{"formula": "CaSb2Zn2", "sg": "P-3m1", "case": "gallium dopant on a zinc site (GaZn), 1 of 12 replaced", "xc": "SevenNet-l3i5 (machine-learned potential)", "substitution energy [eV]": 0.14}